First-principles data

According to DFT (PBEsol), Na3BrI2 in P4/mmm (remark: without LO-TO splitting) has a highest optical phonon frequency at Γ of 174 cm-1.
According to DFT-LDA, tetragonal ordered Hf0.5Zr0.5C in P4/mmm (uniaxial strain ε = -1.5% along [100]) (remark: without LO-TO splitting) has a highest optical phonon frequency at Γ of 571 cm-1.
According to PBE+D3(BJ), tetragonal gold monobromide in P4_2/ncm (+2% [100] uniaxial strain, lateral dimensions fixed) (remark: without LO-TO splitting) has a highest optical phonon frequency at Γ of 239 cm-1.
According to DFT (PBEsol), cubic Cl6Cs2GaLi in Fm-3m (remark: without LO-TO splitting) has a highest optical phonon frequency at Γ of 286 cm-1.
According to SevenNet-l3i5 (machine-learned potential), chalcopyrite copper gallium selenide (remark: without LO-TO splitting) has a highest optical phonon frequency at Γ of 232 cm-1. Measurements on it find a highest zone-centre phonon of 273 cm⁻¹ (chalcopyrite, single crystal, E mode, Raman).
According to PET-MAD-S 1.6 (machine-learned potential), rhombohedral MgPb3S4 in R-3m (remark: without LO-TO splitting) has a highest optical phonon frequency at Γ of 302 cm-1.
According to DFT (PBEsol), a sheet of ClPPbSr (remark: without LO-TO splitting) has a highest optical phonon frequency at Γ of 282 cm-1.
At the PET-OMat-S (machine-learned potential) level, cubic AlTa3 in Pm-3n (remark: without LO-TO splitting) shows a highest optical phonon frequency at Γ of 289 cm-1.
At the SevenNet-l3i5 (machine-learned potential) level, tetragonal Ca2NbO6Sc in P4/mmm (remark: without LO-TO splitting) shows a highest optical phonon frequency at Γ of 782 cm-1.
At the r2SCAN meta-GGA level, AgCuPdAl in F-43m (remark: without LO-TO splitting) shows a highest optical phonon frequency at Γ of 253 cm-1.
At the SevenNet-0 (machine-learned potential) level, tetragonal lead zirconium oxide in P4mm (remark: without LO-TO splitting) shows a highest optical phonon frequency at Γ of 534 cm-1.
At the DFT (PBEsol) level, tetragonal ordered Sn0.25Si0.75 in P-4m2 ((110)-plane biaxial strain: -1%) (remark: without LO-TO splitting) shows a highest optical phonon frequency at Γ of 460 cm-1.